Computed values

Formula	Symmetry	Case	Method	Result	experiment
ordered AgI0.75Cl0.25	Pm-3m, no. 221	-	PET-MAD-S 1.6+D3(BJ) (machine-learned potential)	G_VRH 12.11 GPa; modulus of elasticity (Hill average) 33.09 GPa; second-order elastic constant C11 66.14 GPa; second-order elastic constant C12 28.86 GPa; second-order elastic constant C44 9.01 GPa; Poisson's ratio (Voigt–Reuss–Hill average) 0.366	-
cubic perovskite lead(II) titanate	-	-	r2SCAN+rVV10	G_VRH 106.0 GPa; modulus of elasticity (Hill average) 269.9 GPa; second-order elastic constant C11 331.6 GPa; second-order elastic constant C12 131.2 GPa; second-order elastic constant C44 110.1 GPa	C11 234 GPa (cubic paraelectric, 783 K), C44 62 GPa (cubic paraelectric, 783 K); PbTiO3 (P4mm): Young's modulus 81 GPa (298 K)
Cu7InO4	P2/m, no. 10	-	SevenNet-l3i5 (machine-learned potential)	G_VRH 9.32 GPa; modulus of elasticity (Hill average) 26.68 GPa	-
ordered AlP0.75Sb0.25	Amm2, no. 38	on the lattice of Al4P3As	GGA-PBE	G_VRH 40.82 GPa; modulus of elasticity (Hill average) 106.8 GPa; Poisson's ratio (Voigt–Reuss–Hill average) 0.308; polycrystalline longitudinal sound velocity 6.872 km/s; vt (polycrystal) 3.620 km/s	-
2H-aluminum monophosphide	-	-	CHGNet 0.3.0 (machine-learned potential)	G_VRH 8.27 GPa; modulus of elasticity (Hill average) 24.01 GPa; second-order elastic constant C11 95.43 GPa; second-order elastic constant C12 83.58 GPa; second-order elastic constant C13 70.03 GPa; second-order elastic constant C33 99.18 GPa	-
B8P3As2Sb3	P3m1	-	PET-MAD-S 1.6 (machine-learned potential)	G_VRH 108.6 GPa; modulus of elasticity (Hill average) 256.9 GPa; second-order elastic constant C11 288.7 GPa; second-order elastic constant C12 69.08 GPa; second-order elastic constant C13 35.84 GPa; second-order elastic constant C33 358.3 GPa	-
BiSbO4 (bismuth antimonate)	Cmmm, no. 65	-	MACE-MPA-0 (machine-learned potential)	G_VRH 56.98 GPa; modulus of elasticity (Hill average) 151.2 GPa; Poisson's ratio (Voigt–Reuss–Hill average) 0.326; polycrystalline longitudinal sound velocity 5.461 km/s; vt (polycrystal) 2.773 km/s; ΘD (elastic) 377.4 K	-
SnLi2N2	P-3m1, no. 164	-	MACE-MPA-0 (machine-learned potential)	G_VRH 68.76 GPa; modulus of elasticity (Hill average) 167.8 GPa; second-order elastic constant C11 226.9 GPa; second-order elastic constant C12 80.57 GPa; second-order elastic constant C13 47.19 GPa; second-order elastic constant C33 135.4 GPa	-